Computed values

The reaction Hf(NMe2)4 → C8H23HfN4* + H* (by C-H scission, on the surface's metal atoms; Hf(NMe2)4 = tetrakis(dimethylamido)hafnium) on 0.25 ML O(hcp)/Ru(0001) in the (2×2) phase (1.01 nm² supercell, gas pressure 10 Pa) was studied in transition-state theory on r2SCAN+rVV10 (remark: this method missed its lab check on sticking probabilities; assumes that the H is carried off; crowded by its periodic images; with estimated vibrations), where its log10 of the net rate per site in s⁻¹ at 150 °C, ignoring competing reactions equals 4.1, its log10 of the net rate per site in s⁻¹ at 250 °C, ignoring competing reactions equals 4.1, its log10 of the net rate per site in s⁻¹ at 350 °C, ignoring competing reactions equals 4.0 and its log10 of the net rate per site in s⁻¹ at 450 °C, ignoring competing reactions equals 4.0.
Within transition-state theory on r2SCAN+rVV10, the reaction Hf(OiPr)4 → Hf(OiPr)3* + OiPr* (Hf(OiPr)4 = tetraisopropoxohafnium) at a full inhibitor layer of butanethiol (bound by BuSH → C4H9* + S* + ½ H2; 2.7 per nm²), less one molecule per cell, on bare W(110) (1.48 nm² cell, gas at 10 Pa) (remark: not checked against measurements; a higher saddle may lie on the way; an unconfirmed saddle; the inhibitors move aside, over an unknown barrier; the product can fall back, so it assumes a further step that takes 1 s; with estimated vibrations) is found to have a log10 of the net rate per site in s⁻¹ at 150 °C, ignoring competing reactions of -9.5, a log10 of the net rate per site in s⁻¹ at 250 °C, ignoring competing reactions of -7.7 and a log10 of the net rate per site in s⁻¹ at 350 °C, ignoring competing reactions of -7.4.
Within transition-state theory on HSE06-D3(BJ)//r2SCAN+rVV10, the reaction HfCl4 → HfCl3* + Cl* at a full inhibitor layer of aniline (bound by aniline + OH* → C6H6N* + H2O; 4.3 per nm²) on OH-terminated amorphous InGaZnO4 (6.9 OH nm⁻²) (1.16 nm² supercell, gas pressure 10 Pa) (remark: not checked against measurements; an unconfirmed saddle; one patch of a glass that a learned potential made; the product can fall back, so it assumes a further step that takes 1 s; the slab has a lower form; with estimated vibrations) is found to have a log10 of the net rate per site in s⁻¹ at 150 °C, ignoring competing reactions of -17.0, a log10 of the net rate per site in s⁻¹ at 250 °C, ignoring competing reactions of -16.4 and a log10 of the net rate per site in s⁻¹ at 350 °C, ignoring competing reactions of -16.0.
Within transition-state theory on rev-vdW-DF2//r2SCAN+rVV10, the reaction C4H10O3P* → C4H9* + HO3P* at a full inhibitor layer of butylphosphonic acid (bound by BuPO3H2 → PC4H10O3* + H*; 3.8 per nm²) on clean (001) surface of C54-type TiSi2 (A = 1.57 nm² per cell) (remark: r2SCAN+rVV10 missed its lab check on layers' densities and losses; faster ways of decomposing weren't searched; the product can fall back, so it assumes a further step that takes 1 s; the products may lie far above their lowest places; the slab has a lower form; with estimated vibrations) is found to have a log10 of the net rate per site in s⁻¹ at 150 °C, ignoring competing reactions of -24.7, a log10 of the net rate per site in s⁻¹ at 250 °C, ignoring competing reactions of -20.0, a log10 of the net rate per site in s⁻¹ at 350 °C, ignoring competing reactions of -16.8 and a log10 of the net rate per site in s⁻¹ at 450 °C, ignoring competing reactions of -14.4.
Within transition-state theory on rev-vdW-DF2//r2SCAN+rVV10, the reaction [C6H5N]H* + Mo(NMe2)4 → [C6H5N]Mo(NMe2)3* + HNMe2 (Mo(NMe2)4 = tetrakis(dimethylamido)molybdenum) at a full inhibitor layer of aniline (bound by aniline → C6H6N* + ½ H2; 2.6 per nm²), less one molecule per cell, on bare Mo(110) (1.54 nm² cell, gas at 10 Pa) (remark: not checked against measurements; an unconfirmed saddle; its electronic state is in doubt; with estimated vibrations) is found to have a log10 of the net rate per site in s⁻¹ at 150 °C, ignoring competing reactions of 1.6, a log10 of the net rate per site in s⁻¹ at 250 °C, ignoring competing reactions of 0.3 and a log10 of the net rate per site in s⁻¹ at 350 °C, ignoring competing reactions of -0.6.
The reaction N-H* + MoO2(acac)2 → N-MoO2(acac)* + Hacac (MoO2(acac)2 = bis(acetylacetonato)dioxomolybdenum) at a full inhibitor layer of acetic acid (bound by AcOH + NH2* → C2H3O2* + NH3; 4.3 per nm²) on amorphous Si3N4 with 4.3 NH2 and 4.3 NH per nm² (1.16 nm² cell, gas at 10 Pa) was studied in transition-state theory on rev-vdW-DF2//r2SCAN+rVV10 (remark: not checked against measurements; an unconfirmed saddle; its edge-sharing tetrahedra may be unusually reactive; one patch of a glass that a learned potential made; the slab has a lower form; with estimated vibrations), where its log10 of the net rate per site in s⁻¹ at 150 °C, ignoring competing reactions equals -18.2, its log10 of the net rate per site in s⁻¹ at 250 °C, ignoring competing reactions equals -15.5 and its log10 of the net rate per site in s⁻¹ at 350 °C, ignoring competing reactions equals -13.7.
Within transition-state theory on optB88-vdW//r2SCAN+rVV10, the reaction [C2H6N]* + Ru(EtCp)(dmpd) → dmpd* + [C2H6N]Ru(EtCp)* (Ru(EtCp)(dmpd) = (2,4-dimethylpentadienyl)(ethylcyclopentadienyl)ruthenium) at a full inhibitor layer of bis(dimethylamino)dimethylsilane (bound by SiMe2(NMe2)2 → SiC4H12N* + C2H6N*; 1.1 per nm²), less one molecule per cell, on clean (100)-oriented TiN surface (1.78 nm² supercell, gas pressure 10 Pa) (remark: not checked against measurements; a structure isn't fully relaxed; from a constrained structure, not a true saddle; its electronic state is in doubt; other bonds change too; with estimated vibrations) is found to have a log10 of the net rate per site in s⁻¹ at 150 °C, ignoring competing reactions of -34.4, a log10 of the net rate per site in s⁻¹ at 250 °C, ignoring competing reactions of -28.0 and a log10 of the net rate per site in s⁻¹ at 350 °C, ignoring competing reactions of -23.7.
Within transition-state theory on rev-vdW-DF2//r2SCAN+rVV10, the reaction [C4H12NSi]* + Mo(cht)(CO)3 → [C4H12NSi]Mo(cht)(CO)2* + CO (Mo(cht)(CO)3 = tricarbonyl(cycloheptatriene)molybdenum) at a full inhibitor layer of bis(dimethylamino)dimethylsilane (bound by SiMe2(NMe2)2 + H* → SiC4H12N* + C2H7N; 2.1 per nm²), less one molecule per cell, on amorphous SiO2 with 4.1 OH per nm² (1.45 nm² cell, gas at 10 Pa) (remark: not checked against measurements; a lower path may exist; from a constrained structure, not a true saddle; one patch of a glass that a learned potential made; the constraint may raise the top; the reference layer relaxed to a lower form; the slab has a lower form; with estimated vibrations) is found to have a log10 of the net rate per site in s⁻¹ at 150 °C, ignoring competing reactions of -17.5, a log10 of the net rate per site in s⁻¹ at 250 °C, ignoring competing reactions of -14.4 and a log10 of the net rate per site in s⁻¹ at 350 °C, ignoring competing reactions of -12.3.
Within transition-state theory on ωB97M-V//r2SCAN+rVV10, the reaction O-H* + MoOCl4 → O-MoOCl3* + HCl on OH-terminated amorphous TiO2 (4.1 OH nm⁻²) (1.46 nm² supercell, gas pressure 10 Pa) (remark: r2SCAN+rVV10 missed its lab check on sticking probabilities; a lower path may exist; one patch of a glass that a learned potential made; with estimated vibrations) is found to have a log10 of the net rate per site in s⁻¹ at 150 °C, ignoring competing reactions of 4.1, a log10 of the net rate per site in s⁻¹ at 250 °C, ignoring competing reactions of 3.7, a log10 of the net rate per site in s⁻¹ at 350 °C, ignoring competing reactions of 3.1 and a log10 of the net rate per site in s⁻¹ at 450 °C, ignoring competing reactions of 2.5.
Within transition-state theory on r2SCAN+rVV10, the reaction Mo(cht)(CO)3 → Mo(cht)(CO)2* + CO (Mo(cht)(CO)3 = tricarbonyl(cycloheptatriene)molybdenum) at a full inhibitor layer of acetic acid (bound by AcOH + OH* → C2H3O2* + H2O; 5.4 per nm²), less one molecule per cell, on OH-terminated amorphous Al2O3 (7.2 OH nm⁻²) (1.11 nm² supercell, gas pressure 10 Pa) (remark: not checked against measurements; a spectator ligand has slipped on or left its metal; one patch of a glass that a learned potential made; the reference layer relaxed to a lower form; the slab has a lower form; with estimated vibrations) is found to have a log10 of the net rate per site in s⁻¹ at 150 °C, ignoring competing reactions of -23.6, a log10 of the net rate per site in s⁻¹ at 250 °C, ignoring competing reactions of -19.5 and a log10 of the net rate per site in s⁻¹ at 350 °C, ignoring competing reactions of -16.7.
The reaction O-H* + HfCp(NMe2)3 → O-Hf(C5H5)(NMe2)2* + HNMe2 (HfCp(NMe2)3 = (cyclopentadienyl)tris(dimethylamido)hafnium) at a full inhibitor layer of butanoic acid (bound by nPrCOOH + OH* → C4H7O2* + H2O; 5.0 per nm²), less one molecule per cell, on OH-terminated amorphous HfO2 (6.7 OH nm⁻²) (1.19 nm² supercell, gas pressure 10 Pa) was studied in transition-state theory on rev-vdW-DF2//r2SCAN+rVV10 (remark: not checked against measurements; a surface atom is drawn up, over an unknown barrier; an unconfirmed saddle; one patch of a glass that a learned potential made; with estimated vibrations), where its log10 of the net rate per site in s⁻¹ at 150 °C, ignoring competing reactions equals -18.4, its log10 of the net rate per site in s⁻¹ at 250 °C, ignoring competing reactions equals -15.8 and its log10 of the net rate per site in s⁻¹ at 350 °C, ignoring competing reactions equals -14.0.
Within transition-state theory on ωB97M-V//r2SCAN+rVV10, the reaction Ru(chd)(CO)3 → Ru(chd)(CO)2* + CO (Ru(chd)(CO)3 = tricarbonyl(1,3-cyclohexadiene)ruthenium) on hydroxylated m-ZrO2(-111) surface (4.5 bridging OH/nm²) (1.33 nm² supercell, gas pressure 10 Pa) (remark: r2SCAN+rVV10 missed its lab check on sticking probabilities) is found to have a log10 of the net rate per site in s⁻¹ at 150 °C, ignoring competing reactions of -9.2, a log10 of the net rate per site in s⁻¹ at 250 °C, ignoring competing reactions of -7.8, a log10 of the net rate per site in s⁻¹ at 350 °C, ignoring competing reactions of -6.8 and a log10 of the net rate per site in s⁻¹ at 450 °C, ignoring competing reactions of -6.0.